Computed values

formula	symmetry	system	method	energy relative to the Immm order [meV/atom]
orthorhombic sodium indium bromide (NaIn₂Br₃)	Immm	Imm2-type ordering	HSE06	0.001
monoclinic calcium lead telluride (CaPb₂Te₃)	C2/m	-	PBEsol	4.287
orthorhombic barium strontium oxide (Ba₂SrO₃)	Immm	Imm2-type ordering	PBEsol	0.002
Y2S2Se	Imm2	-	PBEsol	27.63